Q: What does LDA give for rutile TiO2 with 1 Be for Ti and 2 Ta for Ti in 16 formula units (lowest arrangement found, stress-free, space group Cm, the ideal rutile cell's axes a ≤ b, single domain at 0 K and fixed strain) (remark: the same calculation in r2SCAN+rVV10 missed its lab check; the rutile cell is partly reconstructed; the rutile cell can't hold a distortion that may lower it; the cell is polar, so this may be a frozen ferroelectric's response; undoped rutile TiO2 comes out much too soft)?
A: The lowest principal static k-value is 94.3, the median eigenvalue of the static permittivity tensor ε_s is 108 and the static dielectric constant κ along the highest-permittivity principal axis is 173.

Q: What does r²SCAN give for an O atom (bonded to 2 In and 2 Zn; 2.84 Å from the defect) at an O vacancy holding one H (charge +1; as H on metal; the missing O was bonded to 1 In and 3 Zn; nearest metals Zn at 1.9 Å, In at 1.9 Å, Zn at 2.1 Å, Zn at 2.6 Å and Zn at 3.3 Å) in amorphous In-Zn oxide (In:Zn = 1:1) (remark: such values missed their lab check; a learned potential made the glass)?
A: The electric quadrupole coupling constant C_Q of the O-17 nucleus is -2.81 MHz and the EFG asymmetry parameter η is 0.35.

Q: What does B2GP-PLYP-D3(BJ)//ωB97X-D3(BJ) give for the gas-phase dissociative electron attachment e⁻ + PH2(NHMe) → PH2⁻ + NHMe (remark: not checked against measurements)?
A: The thermodynamic threshold (T = 0 K) is 1.89 eV.

Task: estimate the LAK on r2SCAN geometries result for an In atom (bonded to 6 O; 3.88 Å from the defect) at an O vacancy holding two H (charge 0; as two H on metals; the missing O was bonded to 1 In and 2 Ga; nearest metals Ga at 1.8 Å, In at 2.1 Å, Ga at 2.9 Å, Ga at 3.0 Å and Ga at 3.3 Å) in amorphous InGaO_x (In/Ga = 1/1) (remark: such values missed their lab check, which had only other elements; a learned potential made the glass; includes a lasting rearrangement of the glass).
Answer: ¹¹⁵In quadrupolar coupling constant C_Q -237 MHz

Task: estimate the RPBE on r2SCAN+rVV10 geometries result for Mo adatom on suspended graphene with a 5-7 tilt grain boundary (misorientation angle 21.8°) (remark: the same calculation in r2SCAN+rVV10 missed its lab check).
Answer: depth of the deepest binding site below the free-atom energy (positive if bound) 0.18 eV, E_TS − E_free atom for penetration through the sheet 3.48 eV, ΔE at the most stable site, relative to an adatom on the defect-free sheet -0.36 eV and energy of the penetration transition state referenced to the adatom on the pristine sheet 3.31 eV

Task: estimate the r2SCAN+rVV10 on rescaled rev-vdW-DF2 geometries result for a stepped Ru(10-15) slab with one I-for-Ru substitution in its topmost atomic plane (I relaxes off the site) (remark: the same calculation in rev-vdW-DF2 missed its lab check on pure metals).
Answer: substitutional formation energy E_f (μ_I from gaseous HI minus 1/2 H2, μ_Ru from bulk solid Ru) -2.21 eV and energy change on moving the impurity to this site from an equivalent site 3.9 Å below the surface -6.02 eV

Task: estimate the HSE06-D3(BJ)//r2SCAN+rVV10 result for the reaction SiHCl3(g) → SiHCl2* + Cl* (dissociative adsorption) at the two atoms of one dimer (bare Si and bare Si) on H-passivated Si0.25Ge0.75(001)-2×1, except at the reaction site (2.51 nm² cell) (remark: not checked against measurements; one random arrangement of the alloy).
Answer: adsorption energy prior to reaction, negative for binding -0.56 eV and energy of the product relative to the separated reactants -2.59 eV

Q: What does r2SCAN molecular dynamics give for the recoil ejection of Si(OH) from the surface of Si(100)-(2×1), with one OH and one H on each dimer, and every OH on the same side of the row (kick along the outward normal to the group Si(OH) as a whole, which has 3 Si-Si bonds to the surface and whose Si lies 2.04 Å below the highest atom, 1.18 nm² cell at 0 K, one trajectory after a recoil of 8.674 eV)?
A: The spin magnetic moment within the atom-centered spheres of the Si(OH) at 101.46 fs into the trajectory is 0.16 μB and the spin magnetic moment within the atom-centered spheres of the Si(OH) at 127.64 fs into the trajectory is 0.20 μB.

Q: What does r2SCAN+rVV10 give for the reaction [C2F3O2]* + Hf(NMe2)4 → NMe2* + [C2F3O2]Hf(NMe2)3 (Hf(NMe2)4 = tetrakis(dimethylamido)hafnium) at a full inhibitor layer of CF3COOH (bound by CF3COOH + NH2* → C2O2F3* + NH3; 3.4 per nm²) on amorphous Si3N4 with 4.3 NH2 and 4.3 NH per nm² (1.16 nm² cell) (remark: not checked against measurements; an unconfirmed saddle; its edge-sharing tetrahedra may be unusually reactive; one patch of a glass that a learned potential made; the slab has a lower form)?
A: The TS energy relative to separated reactants is 1.75 eV and the E_a from the adsorbed state is 2.62 eV.

Q: What does transition-state theory on rev-vdW-DF2//r2SCAN+rVV10 give for the reaction AlEt3 → AlEt2* + Et* (AlEt3 = triethylaluminium) at a full inhibitor layer of aniline (bound by aniline → C6H6N* + ½ H2; 2.6 per nm²) on bare Mo(110) surface (1.54 nm² cell, gas at 10 Pa) (remark: not checked against measurements; an upper limit; from a constrained structure, not a true saddle; the final products' energy is unknown; the inhibitors move aside, over an unknown barrier; the true top may be higher; with estimated vibrations)?
A: The log10 of the net rate per site in s⁻¹ at 150 °C, for this reaction in the absence of competing ones is -26.7, the log10 of the net rate per site in s⁻¹ at 250 °C, for this reaction in the absence of competing ones is -22.1 and the log10 of the net rate per site in s⁻¹ at 350 °C, for this reaction in the absence of competing ones is -19.0.

Q: What does r2SCAN+rVV10 give for one Cl2 molecule in a-SiOC (9 at.% C, H-free, Si42C10O64 supercell) (at one cell's bottleneck, in a ring of 7 Si and 7 O atoms, centred 2.24 Å from the nearest atom of the undisturbed glass, closest contact Cl to O 2.63 Å, at the transition state) (remark: the glass is a bond-switching model; for the intact gas, which may also react with the glass)?
A: The highest harmonic vibrational wavenumber of the guest in the rigid glass is 540 cm⁻¹, the guest harm. vib. freq. (2nd highest, glass fixed) is 260 cm⁻¹, the 3rd highest harmonic vibrational wavenumber of the guest in the rigid glass is 220 cm⁻¹, the harmonic vibrational frequency of the guest's 4th highest mode with the glass atoms frozen is 190 cm⁻¹ and the harmonic vibrational frequency of the guest's 5th highest mode with the glass atoms frozen is 180 cm⁻¹.

Task: estimate the r2SCAN+rVV10 result for polar orthorhombic (Pca21) HfO2 with Ce on 12.5% of the cation sites ((001) film at +2% biaxial strain, one quasi-random Hf28Ce4O64 cell, single domain, axis 1 the long one and 3 along the polarization as counted from fluorite) (remark: not checked against measurements).
Answer: elastic stiffness constant C11 247 GPa, elastic stiffness constant C22 367 GPa, elastic stiffness constant C33 347 GPa, elastic stiffness constant C23 116 GPa, elastic stiffness constant C13 74 GPa and elastic stiffness constant C12 83 GPa